Calculated properties

Within r²SCAN, the (11-21) surface of HfTi2 [P6/mmm] is found to have a surface energy of 2.2 J/m².
Within r²SCAN, Mg2Ir5GeB2 [P4/mbm] is found to have a density of 14.19 g/cm³, an energy above competing phases of -77 meV/atom, a cohesive energy of 6.08 eV/atom and a states at Fermi level of 0.12 per eV per atom.
SnIF [Pnma] was studied in r²SCAN, where its density equals 5.06 g/cm³, its energy above competing phases equals 30 meV/atom and its cohesive energy equals 3.24 eV/atom.
Within HSE06+D3, Rb2Ca2Mg3(CO3)6 [R-3] is found to have a volume of 11 Å³ per atom.